Calculated properties

According to r2SCAN meta-GGA, HfZrN (P3m1) has a density of 9.85 g/cm³, an energy above competing phases of 20 meV/atom, a cohesive energy of 6.96 eV/atom and a states at Fermi level of 0.82 per eV per atom.
At the r2SCAN meta-GGA level, Ca10Si3O12(SO4)3F2 (P-6) shows a density of 3.14 g/cm³, an energy above competing phases of 11 meV/atom and a cohesive energy of 5.69 eV/atom. In the lab, Ca10Si3O12(SO4)3F2 (fluorellestadite, P63/m) shows a density of 3.08 g/cm³.
At the r2SCAN meta-GGA level, Ga2SiO5 (Pnnm) shows a density of 4.42 g/cm³, an energy above competing phases of 19 meV/atom and a cohesive energy of 5.49 eV/atom.
At the r2SCAN meta-GGA level, Ba3MgSi2O8 (P-3m1) shows a density of 5.18 g/cm³ and a cohesive energy of 6.07 eV/atom.
At the r2SCAN meta-GGA level, cubic barium stannate shows a density of 7.15 g/cm³, an energy above competing phases of -35 meV/atom and a cohesive energy of 5.20 eV/atom. In the lab, BaSnO3 (Pm-3m) shows a density of 7.23 g/cm³ (calculated from lattice parameter).
At the r2SCAN meta-GGA level, TaRu5Si4 (P4/mmm) shows a density of 10.20 g/cm³, an energy above competing phases of 18 meV/atom, a cohesive energy of 6.43 eV/atom and a states at Fermi level of 0.35 per eV per atom.
According to r2SCAN meta-GGA, NdTa2O6F (Imma) has a density of 7.21 g/cm³ and an energy above competing phases of 63 meV/atom.
According to r2SCAN+rVV10, RbHgAs (P63/mmc) has a density of 6.37 g/cm³, an energy above competing phases of -34 meV/atom, a cohesive energy of 1.99 eV/atom and a states at Fermi level of 0.03 per eV per atom.